1. BST 50/50 (BaSrTi2O6) in Cm, -0.8% isotropic strain within the (010) plane: GGA-PBEsol a 5.549 Å, lattice parameter b 5.608 Å, c-axis length 7.828 Å, theoretical density 5.681 g/cm^3, mean nearest-neighbour distance 2.066 Å, d_min(Ba–first shell) 2.732 Å